Calculated properties

Ag3KSe2 (C2/m); r²SCAN, of the electrons alone; RI 2.840
defect chalcopyrite Ga2HgS4; r²SCAN, of the electrons alone, at long wavelengths; RI 2.464; birefringence Δn 0.064; vs expt.: refractive index 2.589 (at 632.8 nm, in the basal plane, 298 K), size of the birefringence 0.06 (defect chalcopyrite, approximate)
LiN4NaTa2 (R-3m); r²SCAN, of the electrons alone, at long wavelengths; RI 2.845; birefringence Δn 1.085
Cd(HCO2)2 (Imm2); r²SCAN, of the electrons alone, at long wavelengths; RI 1.597; birefringence Δn 0.252